r2SCAN gives Sc4Ag3Zn in P4/mmm a mean Sc Bader volume of 12.2 Å³, a mean Ag Bader volume of 27.6 Å³ and a mean Zn Bader volume of 24.8 Å³.
r2SCAN gives MgRhIr2 in Imma a mean Mg Bader volume of 4.9 Å³, a mean Rh Bader volume of 16.5 Å³ and a mean Ir Bader volume of 17.9 Å³.
r2SCAN+rVV10 predicts that C13H17ClN4O4 in P21 has a mean C Bader volume of 7.5 Å³, a mean H Bader volume of 5.7 Å³, a mean O Bader volume of 15.9 Å³, a mean N Bader volume of 12.4 Å³ and a mean Cl Bader volume of 31.0 Å³.
r2SCAN predicts that YSc5Al3 in P63/mcm has a mean Y Bader volume of 18.4 Å³, a mean Sc Bader volume of 14.5 Å³ and a mean Al Bader volume of 36.4 Å³.